DFT results

Formula  Case  Method  Remark  Mean O K-edge XAS centroid shift over 15 sites, relative to the same atom in the defect-free structure [eV]  Shift of the intensity-weighted mean energy of the oxygen K-edge absorption from the same atom's defect-free value, minimum over 15 sites [eV]  Highest value over 15 sites of the oxygen K-edge X-ray absorption centroid shift, referenced to the same atom without the defect [eV]  1σ spread in the O K-edge centroid shift across 15 sites [eV]  Average shift in the center of gravity of the O K-edge absorption relative to the same atom without the defect (3 sites with 2 In and 1 Ga nearest neighbors) [eV]  Shift of the centroid of the O K-edge absorption (relative to the same atom without the defect, mean over the 4 sites where it's bonded to 1 In, 1 Ga and 1 Zn) [eV]
low-density a-InGaZnO₄ model with ρ = 4.75 g·cm⁻³  O atom (of those within 4 Å) whose 1s level changes most at an O vacancy (charge 0)  r²SCAN with a full core hole  such values missed their lab check; a learned potential made the glass; some sites aren't minima in HSE06; some sites include a lasting rearrangement of the glass  0.03  -0.26  0.40  0.18  0.09  -0.10